Computed values

Q: What does PBEsol give for the barium strontium hafnium sulfide BaSrHf₃S₈ in Cm (remark: without LO-TO splitting)?
A: The ω_max(Γ) is 352 cm⁻¹.

Q: What does HSE06 give for Ag₂ZnTiS₃Te in Cm?
A: The E_form is -0.7 eV per atom.

Task: estimate the PBEsol result for Cu₄TiTe₂S₂ in Fmm2.
Answer: electron effective mass 0.59 m_0

Task: estimate the PBEsol result for the La-Cd compound LaCd₂ in P6/mmm.
Answer: ρ_ab (phonon-limited, 300 K) 63.64 μΩ cm, phonon-limited electrical resistivity ρ_c at 300 K 28.67 μΩ cm, total EPC strength λ 0.713 and electronic mean free path ℓ at 300 K 3.174 nm

Task: estimate the WC result for SnPb2O6 in C2/m.
Answer: V/N 14 Å³ per atom

Task: estimate the PBEsol result for the Mg-Pd compound Mg₂Pd in P3̄m1.
Answer: computed bandgap energy 0.0 eV

Q: What does PBEsol give for the gold copper gallium selenide AuCuGa₂Se₄ in I4̄?
A: The E_form is -0.4 eV per atom.

Q: What does PBEsol give for ordered Hf₀.₇₅Zr₀.₂₅GeSb in I4mm?
A: The N(E) within ~0.4 eV of E_F is 0.340 states/eV per atom.